Simulation summary

r2SCAN run on CuAlSSe (space group I212121), +1% biaxial strain in the (010) plane finished: theoretical band-gap energy = 1.83 eV
HSE12s run on Mg4SiGeO8 (space group No. 216), under biaxial strain of -0.75% in the (001) plane finished: theoretical band-gap energy = 6.49 eV